DFT results

| Crystal | Space group | Functional | Cell volume per atom [Å³ per atom] |
|---|---|---|---|
| rhombohedral C2Ge2SnTa5 | R3m, rhombohedral | r2SCAN+SOC | 18 |
| rhombohedral Al2B2P3Sb | R3m, rhombohedral | HSE06 | 17 |